Computed values

transition-state theory with Eckart tunneling on r2SCAN-D4//ωB97X-D3(BJ) gives the gas-phase reaction Ru(EtCp)2 + Si(OH)(NH2)3 → Ru(OSi(NH2)3)(EtCp) + EtCpH (second reactant: a molecular model of a silanol on nitride; surface modeled: silicon nitride; EtCpH: 1-ethylcyclopentadiene) (remark: not checked against measurements; another of the model's groups binds in the highest saddle, which may lie too low; part of the path wasn't followed, so the barrier may be higher) a log10(k∞/cm³ molecule⁻¹ s⁻¹) at 100 °C of -36.8, a log10(k∞/cm³ molecule⁻¹ s⁻¹) at 200 °C of -32.5, a log10(k∞/cm³ molecule⁻¹ s⁻¹) at 300 °C of -29.7 and a log10(k∞/cm³ molecule⁻¹ s⁻¹) at 400 °C of -27.7.

RPBE gives Co on Ni's site in B2 NiAl (Pm-3m) (remark: not checked against measurements) a trace of the relaxation volume tensor of -0.9 Å³, a solute local moment of 0.0 Bohr magnetons, a change in total magnetic moment due to the defect of 0.0 Bohr magnetons, a dE_f/dε for biaxial strain in the (001) plane, tension positive of 6 meV/% and a strain derivative of the defect formation energy under uniaxial tension along [100] of 2 meV/%.

r2SCAN on r2SCAN+rVV10 geometries gives a surface Si atom (bonded to 4 O, and to C of the adsorbate; 3.3 Å below the adsorbate-free surface's top heavy atom) beside intact adsorbed 1,3-dimethylimidazol-2-ylidene on am-SiO2 with a surface concentration of 4.1 Si-CH3 moieties per nm² (at a coverage of 0.69/nm²) (remark: one small patch, and a learned potential made the glass) a Q_Bader of Si (ground state) of 3.20 e and a final-state partial charge on Si from Bader analysis, including the charge of the core hole of 3.22 e.

HSE06-D3(BJ)//r2SCAN+rVV10 gives the etch step *ZrBr + HBr(g) → *ZrBr-Br + H (on 1 O) (HBr splitting its H-Br bond; once the site has reacted with 1 HBr) on pristine monoclinic ZrO2(-111) (1.33 nm^2 surface supercell) (remark: not checked against measurements; other bonds change too; the product isn't quite the equation's) a reaction energy from the separated reactants to the product of -1.26 eV.

HSE06-D3(BJ)//r2SCAN+rVV10 gives the reaction Ca(Me2amd)2* + 2 H* (on O) → Ca vacancy holding 2 H + Ca(Me2amd)2(g) (Me2amd = N,N'-dimethylacetamidinate) at a top Ca atom (originally bonded to 5 O) on clean CaO(100) surface (1.37 nm^2 surface supercell) (remark: not checked against measurements; a state may be metastable) a ΔE_des of the etch product of 4.35 eV.

RPBE//rev-vdW-DF2 predicts that an overlayer of CH3C on the TiSi2(131) slab terminated by both Si and Ti atoms (Strukturbericht C54, bulk axes a < b < c) (cell cross-section 1.11 nm^2) (remark: not checked against measurements; a forced packing, past saturation) has an average formation energy per adsorbed species at 10.9 per square nanometre, relative to CH4 and H2 in the gas phase of 3.28 eV.

rev-vdW-DF2 gives the reaction CH2NH2* → CH2NH* + H* on Ni-terminated δ-Ni2Si(100) (axes b < a < c) (remark: this method missed its lab check) an energy barrier for the surface reaction from the adsorbed initial state of 1.10 eV.

PBEsol ΔSCF on r2SCAN geometries predicts that N on O's site next to a vacancy of O in MgO (Fm-3m) (charge -1, atom: Mg with 1 N at 2.05 Å and 4 O at 2.11 to 2.16 Å, 2.1 Å from the defect) (remark: such values missed their lab check, which had only other elements; the frozen core may make Mg's shifts 10 to 20% too large) has a binding-energy shift of the Mg 2p photoemission peak from its position in the defect-free material of -1.22 eV.

ωB97X-D3(BJ) gives gaseous Ga(SH)3⁻ (doublet, anion of: tris(sulfanyl)gallium) a zero-point energy correction of 0.738 eV, a smallest harmonic wavenumber of 76 cm⁻¹ and a highest harmonic frequency of 2748 cm⁻¹.

r2SCAN+rVV10 predicts that the band of the antisymmetric C-H stretch of CH2 bonded to C and S (mixed with the antisymmetric C-H stretch of CH3 bonded to C; one mode per cell) at the reacting site after the step EtSH → SEt* + H* (EtSH dissociates at a bond to H) on pristine Cu(111) slab (supercell cross-section 0.9 nm²) (remark: not checked against measurements; the product may have lower forms) has an out-of-plane IR intensity per cell of 14 km/mol.

r2SCAN predicts that an O vacancy (charge +2) in indium zinc oxide (amorphous, 1 In per 5 Zn) (remark: not checked against measurements; a learned potential made the glass; without the cell's charged background, about 0.2 eV higher per unit of positive charge; with the core hole its sign may differ; some sites include a lasting rearrangement of the glass) has an initial-state O 1s binding energy shift (averaged over O atoms within 4 Å of the defect, relative to the same atoms in the defect-free structure, mean of 8 sites) of 0.12 eV, a lowest of 8 per-site averages of the initial-state O 1s XPS binding energy shift for oxygen within 4 Å of the defect, with respect to the same atoms in its absence of -0.17 eV and a maximum over 8 defect sites of the mean initial-state O 1s core-level binding-energy shift of O atoms within 4 Å of the defect, relative to the same atoms without the defect of 0.36 eV.

r2SCAN predicts that an O atom (neighbours Ga at 1.87 Å (which has 4 O), In at 2.14 Å (5 O), In at 2.14 Å (4 O); 2.34 Å from the defect) at an O vacancy (charge +1; the missing O was bonded to 2 In and 1 Ga; nearest metals Ga at 1.7 Å, In at 1.9 Å, In at 2.7 Å, Ga at 3.1 Å and Ga at 3.3 Å) in indium gallium oxide (amorphous, 1 In per 1 Ga) (remark: a learned potential made the glass; this form is never the stable one in HSE06) has a spin-up minus spin-down s-electron count in the atomic PAW sphere of 0.005 electrons and a spin-up minus spin-down p occupancy of the atom's PAW sphere of 0.069 electrons.

optB88-vdW//rev-vdW-DF2 gives the splitting of surface-bound SiCl3N(C(CH3)(NCH3))(CH3) into surface-bound SiCl2N(C(CH3)(NCH3))(CH3) and one chlorine adatom on the NiSi(111) face terminated by both nickel and silicon (remark: the same calculation in rev-vdW-DF2 missed its lab check) an apparent activation energy relative to the gas-phase reactant of -0.55 eV.

r2SCAN predicts that Sn replacing Si at the 90° Lomer dislocation in Si (Fd-3m, no. 227) (Burgers vector 1/2⟨110⟩, line along ⟨110⟩, glide plane (001), core structure: 5/7 ring, one defect per 15.4 Å of line) (remark: the crystal between the cell's cores is strongly sheared) has a distance between tin and its closest atom in the bulk, charge 0 of 2.53 angstrom, a Löwdin charge of Sn in the bulk, charge state 0 of 0.17 e and a bulk defect relaxation volume (q = 0) of 11.8 Å³.

transition-state theory on rev-vdW-DF2//r2SCAN+rVV10 (no better than guessing on published processes) predicts that the initial uptake of GeH4 with no inhibitor on bare Si(100), with buckled dimers (p(2×2)) versus dried amorphous SiO2, with strained, exposed Si and 1.4 free OH per nm² (P_prec = 10 Pa) (remark: this method missed its lab check on sticking probabilities; first steps on ideal surfaces, not a film's selectivity; one patch of a glass that a learned potential made; the limits are for a further step that takes 1 s or no time; the slab has a lower form; this approach missed its lab check on selectivity; uptake on bare Si may be too low) has a lower bound of the base-10 logarithm of the relative uptake rate on bare silicon versus dried SiO2 at 400 °C of 3.4, a lower bound of the base-10 logarithm of the relative uptake rate on bare silicon versus dried SiO2 at 500 °C of 3.0, a lower bound of the base-10 logarithm of the relative uptake rate on bare silicon versus dried SiO2 at 600 °C of 1.8, an upper bound on log10 of the uptake rate ratio of bare Si to dried SiO2 at 400 °C of 6.9, an upper bound on log10 of the uptake rate ratio of bare Si to dried SiO2 at 500 °C of 6.9 and an upper bound on log10 of the uptake rate ratio of bare Si to dried SiO2 at 600 °C of 6.6.

ωB97M-V//r2SCAN+rVV10 predicts that the reaction O-H* + O-AlCl2* → (O)2AlCl* + HCl (later ligand exchange; following O-H* + AlCl3 → O-AlCl2* + HCl; the grafted Al is bonded to one O and one OH of the surface) on amorphous InGaZnO4 with 6.9 OH/nm² (periodic surface cell, 1.16 nm²) (remark: r2SCAN+rVV10 missed its lab check on barriers; may be largely strain; one patch of a glass that a learned potential made; the products lie above the transition state; the saddle covers only part of the step) has an activation barrier of 1.04 eV.

HSE06 on r2SCAN geometries predicts that shear displacement of 1/6[11-2] across the (111) slip plane in Se1 Zn1 (F-43m, no. 216) (glide set, 3% tensile strain normal to the slip plane, including the work done against the constant normal stress) (remark: not checked against measurements) has a γus (normal relaxation only) of 621 mJ/m² and a γ-surface energy at the full slip vector, atoms relaxed only perpendicular to the slip plane of 7.3 mJ/m².

rev-vdW-DF2 gives substitutional Ru at the Si site 0.6 Å below the Co/Si-terminated CoSi(100) surface a Δz of Ru from the topmost clean-surface atoms (positive outward) of -0.68 angstrom, a Ru off-centering distance of 0.07 angstrom, a closest ruthenium–cobalt contact distance of 2.32 angstrom, a closest ruthenium–silicon contact distance of 2.64 angstrom, an AIM atomic charge q_Ru of -0.15 e and a max. host atom displacement of 0.11 angstrom.

optB88-vdW//rev-vdW-DF2 predicts that the reaction AlH3(N(CH3)3)* → AlH2(N(CH3)3)* + H* on Al-terminated θ-CuAl2(001) precovered with 2.2 dmap per nm² (1.83 nm² cell, dmap: 1-dimethylamino-2-propoxide) (remark: the same calculation in rev-vdW-DF2 missed its lab check on clean surfaces' barriers; the saddle has no imaginary mode on a rigid slab; the surface itself rearranges) has an apparent activation energy relative to the gas-phase reactant of -0.42 eV.

r2SCAN predicts that a Zn atom (bonded to 4 O; 3.71 Å from the defect) at interstitial H (charge -1; as a hydroxyl; nearest metals Ga at 2.4 Å, Ga at 2.5 Å, Zn at 2.6 Å, Zn at 2.7 Å and In at 2.8 Å) in amorphous In-Ga-Zn oxide (In:Ga:Zn = 1:3:2) (remark: such values missed their lab check; a learned potential made the glass; metals trap two of the electrons, and in HSE06 such forms are almost never as stable as charge +1) has a ⁶⁷Zn quadrupolar coupling constant C_Q of -16.0 MHz and a quadrupolar asymmetry parameter ηQ of 0.53.

HSE06 predicts that one F atom replacing one O atom in amorphous In-Ga-Zn oxide (In:Ga:Zn atomic ratio 3:1:2) (n-type limit (EF at the CBM), chemical potentials set by ½F2 and ½O2, original first shell of the O site: Ga at 1.90 Å, In at 2.04 and 2.20 Å) (remark: a learned potential made the glass; not checked against measurements; one site in one model) has an E_f (q = +1) of -1.47 eV and an E_f (q = -1) of 0.36 eV.

HSE06 predicts that P on Si's site next to a vacancy of O in HfSiO4 (I41/amd) (in its lowest form at each charge) (remark: not checked against measurements) has a variation in defect formation energy with Fermi level at the top of the valence band, charge state +1, isotropic volume change of -1.5% of -88 meV, a variation in defect formation energy with Fermi level at the top of the valence band, charge state +1, isotropic volume change of +1.5% of 75 meV, an E_form(ε_biax = -2%) − E_form(ε_biax = 0), (001) plane, q = +1, EF = EV of -119 meV, an E_form(ε_biax = +2%) − E_form(ε_biax = 0), (001) plane, q = +1, EF = EV of 17 meV, a formation enthalpy change of the defect in charge state +1 with uniaxial loading along [100] to -1% strain, preferred orientation, Fermi energy at the valence-band edge of -30 meV and a formation enthalpy change of the defect in charge state +1 with uniaxial loading along [100] to +1% strain, preferred orientation, Fermi energy at the valence-band edge of -7 meV.

r2SCAN on HSE06 geometries predicts that B on C's site in 4H-SiC (P63mc) (4H polytype, charge 0, spin 1/2, on the quasi-cubic site of C, about C1 symmetry, nucleus: B with 4 Si at 1.92 to 1.99 Å, part of the defect and with the most spin) (remark: in a test radical the isotropic part was over 25% off the all-electron value) has an isotropic hyperfine parameter a for ¹¹B of 28.8 MHz and an A_dip(¹¹B) (A∥ = A_iso + 2A_dip) of 21.5 MHz.

vdW-DF2 predicts that BuSH adsorbed on TiN(111), with a full layer of NH in the places of the next N (coverage 1.08 per nm², intact) (remark: not checked against measurements; an idealized termination) has an E_ads (negative for stable adsorption) of -0.52 eV.

B2GP-PLYP-D3(BJ)//ωB97X-D3(BJ) gives the gas-phase dissociative electron attachment e⁻ + BMe2I → BMeI⁻ + CH3 (remark: not checked against measurements) an Eth (thermochemical, 0 K) of 3.44 eV.

scalar-relativistic Hartree-Fock predicts that an isolated pair of neutral Ca and Ni atoms (lowest electronic state found, relative to the separate atoms) (remark: not checked against measurements) has a pair potential V(r) at r = 1.1 Å of 44.64 eV, a pair potential V(r) at r = 1.2 Å of 29.47 eV, a pair potential V(r) at r = 1.3 Å of 19.96 eV, a pair potential V(r) at r = 1.4 Å of 14.17 eV, a pair potential V(r) at r = 1.5 Å of 10.74 eV and a pair potential V(r) at r = 1.6 Å of 8.729 eV.

r2SCAN-D4//ωB97X-D3(BJ) predicts that gaseous GeMe2Cl2 (name: dichlorodimethylgermane) (remark: not checked against measurements) has an ionization energy without geometry relaxation of 10.07 eV, an AIE of 9.79 eV, an adiabatic electron affinity of 0.76 eV and a first VDE of the corresponding monoanion of 2.65 eV.

r2SCAN+rVV10 + harmonic transition-state theory on rescaled r2SCAN geometries and vibrations gives interstitial B diffusion in Al1 Ni3 (Pm-3m, no. 221) (B2H6 and H2 partial pressures of 1 bar each, dilute-solution approximation, compound formation neglected) (remark: not checked against measurements; run without spin, though r2SCAN would give the crystal moments; beyond the dilute limit, so only a formal value) a log10 P (permeability in atoms/m/s, T = 100 °C) of 7.2, a log10 P (permeability in atoms/m/s, T = 400 °C) of 16.5 and a log10 P (permeability in atoms/m/s, T = 800 °C) of 20.9.

harmonic transition-state theory on rev-vdW-DF2 predicts that the reaction CH3* → CH2* + H* on Si-terminated IrSi(011) (axes b < a < c) (remark: this method missed its lab check on barriers) has a log10(kf/s⁻¹) at 200 °C of 1.6, a log10(kf/s⁻¹) at 300 °C of 3.5, a log10(kf/s⁻¹) at 400 °C of 4.8 and a log10 of the reverse reaction rate per site in s⁻¹ at unit coverages and 300 °C of 8.9.

RPBE ΔSCF on r2SCAN+rVV10 geometries predicts that a C atom (in CH3; bonded to 3 H, and to 2 Ru of the surface) of reacted SiHMe3 (split into C2H6Si (on Ru), H (on Ru) and CH3 (on Ru)) on clean RuAl(110) surface (at a coverage of 1.00/nm²) (remark: not checked against measurements; other products may be lower) has a core-level C 1s binding-energy shift (relative to C bonded to 3 H and Si in gaseous SiHMe3, after adding the adsorbate-free surface's work function) of -1.50 eV.

LDA predicts that α-PbO2-structured TiO2 with 2 In replacing Ti and 1 vacant O site for every 8 formula units (most stable of the configurations tested, unstressed) (remark: the same calculation in r2SCAN+rVV10 missed its lab check; the α-PbO2-type cell is partly reconstructed; these methods wrongly put other TiO2 phases below rutile; the α-PbO2-type cell's phonons weren't tested) has a total-energy difference (this phase minus rutile) of -2.7 meV per formula unit.

HSE06 (partly with r2SCAN force constants) + T-matrix predicts that Sb on As's site in cubic BAs (F-43m) (neutral) (remark: not checked against measurements) has a resonance frequency for phonon scattering of 4.1 THz.